First-principles data

Within r2SCAN+rVV10, a free-standing (111) slab of polar orthorhombic (Pca21) ZrO₂ with 5 cation layers (polar axis c, with 1 × (O²⁻ added on the positive face and O²⁻ taken off on the negative face) per 46 Å² cell) (remark: not checked against measurements) is found to have an E(parent bulk) − E(monoclinic P21/c bulk) of 34.8 meV per cation, a vacuum level offset ΔE_vac (positive polar face minus negative polar face) of 0.19 eV and an ionisation potential shift relative to the clean slab (measured from the bulk valence band maximum, averaged over the two faces) of -1.22 eV.
Within r2SCAN+rVV10, a free-standing (112) slab of tetragonal (P42/nmc) Hf₀.₅Zr₀.₅O₂ with 8 cation layers (3.6 x 3.6 x 5.2 Å reference cell for hkl, interleaved Hf and Zr planes, top and bottom surfaces each with 3 HF adsorbed per 37 Å² cell) (remark: not checked against measurements) is found to have an E(parent bulk) − E(monoclinic P21/c bulk) of 94.9 meV per cation.
a free-standing HfO₂ slab (parent phase: non-polar orthorhombic Pbcn, orientation: (001), cation layers: 2) (clean slab, indexed to a 4.9 × 5.7 × 5.2 Å bulk cell) was studied in HSE06 on r2SCAN+rVV10 geometries (remark: not checked against measurements), where its E(parent bulk) − E(monoclinic P21/c bulk) equals 65.5 meV per cation.